Simulation summary

We ran RPBE//rev-vdW-DF2 on the reaction Rh(EtCp)(cod)* → Rh(cyclo[CCH2CH2CHCHCH2CH2CH])(EtCp)* + H* on Rh(211) precovered with 7.9 NH per nm² (1.78 nm² cell, cod: 1,5-cyclooctadiene) (remark: the reactant is unbound in this method, so this means little) and found that its activation barrier from the adsorbed reactant is 1.07 eV.

When the reaction SiH2Cl2* → SiHCl2* + H* on Si-terminated CoSi2(111) precovered with 2.7 Me-amd per nm² (1.49 nm² cell, Me-amd: N,N'-dimethylacetamidinate) is calculated with harmonic transition-state theory on r2SCAN+rVV10//rev-vdW-DF2 (remark: the same calculation in rev-vdW-DF2 missed its lab check on clean surfaces' barriers; the layer has a lower arrangement that the search missed), the log10 of the forward rate constant in s⁻¹ (200 °C) is 10.5, the log10 of the forward rate constant in s⁻¹ (300 °C) is 10.8 and the log10 of the forward rate constant in s⁻¹ (400 °C) is 11.0.

When the Ca_Hf–V_O complex in monoclinic hafnium oxide [No. 14] (charge -2, on the O site with 3 Hf at 2.04 to 2.14 Å, atom: Hf with 6 O at 2.06 to 2.40 Å, 1.9 Å from the defect) is calculated with HSE06 ΔSCF on r2SCAN geometries (remark: such values missed their lab check, which had only other elements; the frozen core may make Hf's shifts 10 to 20% too large), the core-level Hf 4f binding-energy shift (relative to the perfect crystal) is -1.12 eV.

We ran RPBE ΔSCF on r2SCAN+rVV10 geometries on a surface Cu atom (bonded to H and 9 Cu; level with the adsorbate-free surface's top heavy atom; one of 3 alike) beside the adsorbed product of the step NMe2* → MeN=CH2* + H* (earlier: NMe2 is adsorbed alone) on pristine Cu(111) (at a coverage of 1.14/nm²) (remark: its lab check passed, but had no case like this; the product may have lower forms) and found that its core-level Cu 2p3/2 binding energy (from the Fermi level, calibrated to one measured line) is 932.74 eV and its core-level Cu 2p3/2 binding-energy shift (relative to the substrate's own line) is -0.07 eV.

When a single In atom adsorbed at a close-packed step of Au(100) is calculated with transition-state theory on RPBE with r2SCAN+rVV10's prefactor (remark: the same calculation in r2SCAN+rVV10 missed its lab check on barriers; the prefactor is assumed, and may be tenfold off), the rate per path of descending the step by exchange (25 °C) is 2.8e+06 s⁻¹, the rate per path of descending the step by exchange (100 °C) is 4.5e+07 s⁻¹, the rate per path of descending the step by exchange (250 °C) is 1.1e+09 s⁻¹ and the rate per path of descending the step by exchange (400 °C) is 6.3e+09 s⁻¹.

When a Zn atom (bonded to 4 O at 1.92 to 2.12 Å) in amorphous gallium-zinc oxide (1:5 Ga:Zn) (quenched structure 6, no defects) is calculated with r2SCAN with semicore states (remark: such values missed their lab check; a learned potential made the glass), the quadrupole coupling C_Q of ⁶⁷Zn is 26.9 MHz.

We ran harmonic transition-state theory on r2SCAN+rVV10//rev-vdW-DF2 on the reaction Si3H8* → SiH3SiH2SiH2* + H* on Si-terminated tetragonal WSi2(112) precovered with 14.5 Si per nm² (1.24 nm² cell) (remark: the same calculation in rev-vdW-DF2 missed its lab check on clean surfaces' barriers; the barrier may be far too high, as the path may not begin at the reactant's lowest pose; the search may have missed a lower arrangement of the layer) and found that its log10 of the reaction probability per collision from the gas (300 °C) is -3.5.

We ran ωB97M-V/C-PCM//B3LYP-D4 on the aqueous oxidation of the Si-Si bond of SiF3-SiH2CH3 (a cluster model of carbon-doped silicon) by peracetic acid (3 more waters included explicitly, 1 mol dm⁻³ etchant, oxidation proceeds stepwise) (remark: this method missed its lab check) and found that its Gibbs energy of the reactant complex relative to the separated reactants (25 °C) is 30.0 kJ/mol, its Gibbs energy of the first transition state relative to the separated reactants (Si-O forms and H transfer, 25 °C) is 46.7 kJ/mol, its Gibbs energy of the intermediate relative to the separated reactants (adduct, 25 °C) is 51.7 kJ/mol, its Gibbs energy of the second transition state relative to the separated reactants (Si-O forms, Si-Si breaks, O-O breaks and H transfer, 25 °C) is 67.9 kJ/mol and its Gibbs energy of the product complex relative to the separated reactants (25 °C) is -524.9 kJ/mol.

We ran r2SCAN on silicon carbide [No. 186] (6H phase, stretched in the [0001] direction, transverse and shear stresses relaxed) and found that its strain energy (at 1% tensile strain) is 1.8 meV/atom, its strain energy (at 2.5% tensile strain) is 11.0 meV/atom, its strain energy (at 5% tensile strain) is 42.2 meV/atom, its strain energy (at 7.5% tensile strain) is 90.6 meV/atom, its strain energy (at 10% tensile strain) is 152.6 meV/atom and its strain energy (at 12.5% tensile strain) is 224.2 meV/atom.

We ran r2SCAN+rVV10 on the etch step (*Ge)2(*GeH)Ge(OH) + HF(g) → (*Ge)(*GeH)GeF(OH) + *GeH (HF breaking the Ge-Ge back bond) on Ge(100)-(2×1) saturated with coadsorbed OH and H (one of each per dimer, OH in a same-side arrangement along the row) (Ge site (starting bonds O 1.80, Ge 2.44, Ge 2.45, Ge 2.52 Å) whose 2.44 Å bond is broken, cell area 1.28 nm²) and found that its change in the cell's outward dipole (at the transition state, from the surface before the step) is -0.07 e Å, its Hirshfeld charge of the reacting F atom (at the transition state) is -0.14 e, its Hirshfeld charge of the reacting H atom (at the transition state) is 0.06 e and its change in the cell's outward dipole (with the products adsorbed, from the surface before the step) is -0.23 e Å.

We ran r2SCAN+rVV10 on an O atom (bonded to C, and to Ga of the surface; one of 2 alike) of intact adsorbed CO2 on clean (101̄0) surface of GaN (at a coverage of 1.01/nm²) and found that its bond length O-C is 1.29 Å, its bond length O-Ga (to the surface) is 2.08 Å and its height above the adsorbate-free surface's top heavy atom is 1.8 Å.

We ran harmonic transition-state theory on RPBE//rev-vdW-DF2 on the reaction AlBrCl* → AlBr* + Cl* on Al-terminated D023-ZrAl₃(110) and found that its log10 of the forward rate constant in s⁻¹ (200 °C) is 9.9, its log10 of the forward rate constant in s⁻¹ (300 °C) is 10.4, its log10 of the forward rate constant in s⁻¹ (400 °C) is 10.7 and its log10 of the backward rate constant in s⁻¹ (300 °C, per site at unit coverages) is 10.8.

When the reaction O-H* + InMe3 → O-InMe2* + CH4 (first ligand exchange) on α-quartz SiO₂(101̄0) at a vicinal silanol density of 7.6 nm⁻² (1.31 nm² surface cell) is calculated with transition-state theory on ωB97M-V//r2SCAN+rVV10 with a CCSD(T) cluster correction (remark: r2SCAN+rVV10 missed its lab check on barriers), the log10 of the rate of crossing the barrier in s⁻¹ (from the gas at 1 Torr, per free site, 100 °C) is 2.3, the log10 of the rate of crossing the barrier in s⁻¹ (from the gas at 1 Torr, per free site, 200 °C) is 1.7, the log10 of the rate of crossing the barrier in s⁻¹ (from the gas at 1 Torr, per free site, 300 °C) is 1.3, the log10 of the rate of crossing the barrier in s⁻¹ (from the gas at 1 Torr, per free site, 400 °C) is 1.1, the log10 of the rate constant of crossing the barrier in s⁻¹ (from the adsorbed state, 100 °C) is 5.3 and the log10 of the rate constant of crossing the barrier in s⁻¹ (from the adsorbed state, 200 °C) is 6.8.

We ran HSE06 on r2SCAN+rVV10 geometries on aluminum and tantalum co-doped tetragonal-phase ZrO₂ (P42/nmc), at 6.25% and 6.25% of cation sites, respectively (lattice-matched to the polar phase's (001) plane under 0% biaxial strain, own minimum-energy orientation, cation disorder from a single Zr₂₈Al₂Ta₂O₆₄ SQS) (remark: not checked against measurements) and found that its highest filled level relative to the polar Pca21 film's (aligned at the anions) is -0.13 eV and its lowest empty level relative to the polar Pca21 film's (aligned at the anions) is 0.08 eV.

When Mo-O bond breaking by H₃PO₄(aq) in MoO₃ modeled as a MoO₂(OH)-OMoO₂OH cluster (explicit solvation by 3 further H2O, 1 mol dm⁻³ etchant, mechanism in which the metal first coordinates the new ligand) is calculated with LC-ωPBE-D3(BJ)/SMD//B3LYP-D4 (remark: this method missed its lab check; the metal has fewer neighbors than in many solids, so may react far more easily than its film; the metal may hold too few waters; ωB97M-V's barriers on metals are below measured ones; forms with a further bridge, which can be much lower, were left out), the Gibbs energy barrier at 25 °C (largest rise from the reactants or any minimum reached first) is 34.7 kJ/mol and the log10 of the Eyring rate per bond in s⁻¹ (25 °C, 1 mol/L of etchant) is 6.7.

We ran HSE06 on the Mnᵢ defect in hafnium silicate [No. 141] (in the lowest-energy configuration along its migration path) (remark: the supercell may bias an open shell's anisotropy; not checked against measurements) and found that its lowest principal value of the elastic dipole (positive if it expands the crystal) (charge +3, Fermi level at the valence band top) is 12.5 eV, its middle principal value of the elastic dipole (positive if it expands the crystal) (charge +3, Fermi level at the valence band top) is 14.7 eV and its highest principal value of the elastic dipole (positive if it expands the crystal) (charge +3, Fermi level at the valence band top) is 21.9 eV.

We ran ωB97M-V/SMD//B3LYP-D4 on the oxidation of the Si–H bond in the silicon cluster model SiH₂(SiH₃)–H by peracetic acid in water (oxidation by a one-step mechanism, 1 mol dm⁻³ etchant, 3 explicit water molecules added) (remark: this method missed its lab check; the change with temperature is unreliable) and found that its Gibbs energy barrier at 80 °C (largest rise from the reactants or any minimum reached first) is 151.3 kJ/mol and its log10 of the Eyring rate per bond in s⁻¹ (80 °C, 1 mol/L of etchant) is -9.5.

When the reaction AlH(hfac)* → AlH* + hfac* on Al/Cu-terminated θ-CuAl2(101) (hfac: hexafluoroacetylacetonate) is calculated with optB88-vdW//rev-vdW-DF2 (remark: the same calculation in rev-vdW-DF2 missed its lab check; the saddle has no imaginary mode on a rigid slab), the activation barrier from the adsorbed reactant is 1.53 eV.

When a Cl atom (in Cl2Sb; bonded to Sb; one of 2 alike) of the adsorbed product of the step Si-H* + SbCl3 → Si-SbCl2* + HCl on Si(100)-(2×1), with one H on each dimer atom (coverage 0.85 per nm²) is calculated with HSE06 ΔSCF on r2SCAN+rVV10 geometries (remark: its lab check passed, but had no case like this; the product may have lower forms; less sure, as electrons probably drifted into a level that the hole pulls down), the core-level Cl 2p3/2 binding energy (from the vacuum level of the adsorbate-free surface, calibrated to one measured line) is 203.64 eV.

We ran LDA on PBEsol geometries on randomly distributed S_Ir substitutional defects in iridium [No. 225] (N_defects/N_sites = 5.8/100) (remark: not fully relaxed) and found that its density of states at the Fermi level is 0.90 states/(eV atom).

We ran r2SCAN on an O atom (bonded to 2 Ga and 1 Zn; 2.91 Å from the defect) at interstitial H (charge -1; as a hydroxyl; nearest metals Zn at 2.6 Å, Zn at 2.7 Å, Ga at 2.7 Å, In at 2.8 Å and Ga at 2.9 Å) in amorphous In-Ga-Zn oxide (In:Ga:Zn = 1:3:2) (remark: such values missed their lab check; a learned potential made the glass; metals trap two of the electrons, and in HSE06 such forms are almost never as stable as charge +1) and found that its quadrupole coupling C_Q of ¹⁷O is 5.79 MHz and its field-gradient asymmetry η is 0.69.

We ran DD-PBE0 on one excess H₂O, molecular or hydrolysed into two hydroxyls, in a-InZnO (In:Zn = 1:3) (relative to water vapour, E_F at the CBM) (remark: a learned potential made the glass; not checked against measurements, and a related check on crystals missed; without dispersion) and found that its standard deviation over sites beside voids of the formation energy (charge 0, as two hydroxyls) is 0.31 eV.

When disilicon dinitride oxide [No. 36] (sinoite structure (c < b < a), shear system (100)[001], all other stresses zero) is calculated with PBEsol, the true shear stress (at 33.2% shear strain) is 14.5 GPa and the true shear stress (at 35% shear strain) is -3.30 GPa.

When La migration by the vacancy mechanism in Ni3Si [Pm-3m] (on Ni's site, paired with a vacancy of Ni) is calculated with PBEsol on r2SCAN geometries (remark: not checked against measurements; an upper bound; activation energies built on it missed their lab check), the migration barrier (in all three dimensions) is 2.57 eV and the top of the highest hop in which the guest moves (above the lowest guest-vacancy pair) is 2.37 eV.

We ran ωB97M-V//ωB97X-D3(BJ) on the gas-phase ion-pair dissociation e⁻ + BCl₂(NiPr₂) → BCl(NiPr₂)⁺ + Cl⁻ + e⁻ (remark: not checked against measurements) and found that its thermochemical threshold energy at 0 K is 7.33 eV.

When the first intermediate (INT1) of the F⁻-induced Si-Si bond cleavage in Si(SiH₃)F₂-SiH₃ (silicon cluster model) in water (1 further explicit water, etchant at 1 mol/L, associative path; at this point: adduct) is calculated with B3LYP-D4/C-PCM, the Si-Si distance (bond to the leaving group) is 2.356 Å.

We ran RPBE//rev-vdW-DF2 on the reaction HfCp2Cl2* + H* → HfCpCl2* + CpH* on Hf/N-terminated HfN(100) (remark: this method puts whole depositions too far uphill) and found that its reaction energy (each species adsorbed separately) is 0.09 eV.

We ran PBEsol ΔSCF on r2SCAN+rVV10 geometries on an N atom (bonded to 2 C and Hf, and to Si of the surface) of intact adsorbed Hf(NMe2)4 on chlorine-passivated Si₀.₅Ge₀.₅(100)-2×1 surface (one Cl on each dimer atom) (at a coverage of 0.82/nm²) (remark: its lab check passed, but had no case like this; one random arrangement of the alloy; at best metastable, as a reacted form is lower) and found that its core-level N 1s binding energy (from the vacuum level of the adsorbate-free surface, calibrated to one measured line) is 404.70 eV.

When vacancy-mediated Nb diffusion in titanium silicon carbide [No. 194] (replacing silicon, with a silicon-site vacancy as its partner) is calculated with r2SCAN, the Bader charge of Nb (at the transition state) is -0.43 e, the magnetic moment of Nb (at the transition state) is 0 μB, the relaxation volume (at the transition state) is 4.8 Å³, the shortest Nb-Ti distance (at the transition state) is 2.47 Å and the shortest Nb-Si distance (at the transition state) is 2.59 Å.

When the gas-phase proton-transfer reaction ScCl₃ + PH₃ → Sc(PH₂)Cl₂ + HCl is calculated with PBE0-D3(BJ)//ωB97X-D3(BJ) (remark: the same calculation in ωB97M-V missed its lab check on transition metals' reaction enthalpies), the reaction enthalpy at 298 K is 150.5 kJ/mol.

We ran PBEsol on the Sc_Mg–V_Mg complex in magnesium oxide [No. 225] (in the lowest-energy configuration along its migration path) (remark: not checked against measurements) and found that its lowest principal value of the elastic dipole (positive if it expands the crystal) (charge -1, Fermi level at the valence band top) is 3.8 eV, its middle principal value of the elastic dipole (positive if it expands the crystal) (charge -1, Fermi level at the valence band top) is 4.6 eV and its highest principal value of the elastic dipole (positive if it expands the crystal) (charge -1, Fermi level at the valence band top) is 5.2 eV.

We ran r2SCAN+rVV10 on rev-vdW-DF2 geometries on an ordered monolayer of the carboxylic acid C11H5F17O2 (R-COOH → RCOO* + ½ H2, R = 1H,1H,2H,2H-perfluorodecyl) on bare Nb(110) (remark: not checked against measurements; a small difference, which magnifies errors; at one density or more, a carboxylate has bent over, and binds through its carbon too) and found that its reaction energy per added molecule (on going from 2.61 to 3.26 per nm², negative if favourable) is -5.2 eV and its reaction energy per added molecule (on going from 3.26 to 3.72 per nm², negative if favourable) is -3.2 eV.